Simulation summary

α-cristobalite SiO₂(101) surface with 4.9 single silanol groups per nm², C atom (in C9H24N3Zr; bonded to 2 H, N and C; one of 3 alike) of the adsorbed product of the step O-H* + Zr(NEtMe)4 → O-Zr(NEtMe)3* + HNEtMe, coverage 0.61 per nm²
functional: r2SCAN+rVV10
remark: the product may have lower forms
carbon–hydrogen bond length: 1.10 Å
carbon–nitrogen bond length: 1.45 Å
carbon–carbon bond length: 1.52 Å
vertical position with respect to the top non-H surface atom prior to adsorption: 2.6 Å